Simulation summary

PtPd3P (C2/m), (110) surface, 10.6 Å film
functional: MVS
work function: 4.5 eV

PtAu8 intermetallic (I4/mmm, #139)
functional: MACE-MPA-0 (machine-learned potential)
lowest optical phonon at the zone centre (negative if imaginary): 62.67 cm⁻¹

CaCoSb2 (P4/nmm), (101) surface, 7.8 Å film
functional: HSE06
remark: doubtful: it includes the strain energy of another functional's geometry
surface energy: 0.4 J/m²

hafnium manganese phosphide (HfMn4P2) (P42/mnm, #136), (100) surface plane, 10.1 Å film
functional: PBEsol+DMFT
largest lasting moment of a d shell in the paramagnet: 3.369 μB
largest instantaneous moment of a d shell: 3.564 μB

indium silver telluride (InAg8Te6) (P1, #1), far pair
functional: PBEsol
density of states within about 0.4 eV of the Fermi level: 0.345 states/eV per atom

ordered Ga0.4Al0.6P (C2, #5), cadmium on the aluminum site (site 2 of 2), 1 in 9
functional: mBEEF
remark: doubtful: it includes the strain energy of another functional's geometry
substitution energy: 2.5 eV

gallium aluminum oxide (GaAlO3) (Cm, #8), nitrogen on the oxygen site (site 1 of 9), 1 in 27
functional: SevenNet-l3i5 (machine-learned potential)
substitution energy: 4.8 eV

TiZn6 intermetallic (R-3m, #166), (0001) surface plane, 13.8 Å film
functional: r²SCAN+rVV10
surface energy: 1.4 J/m²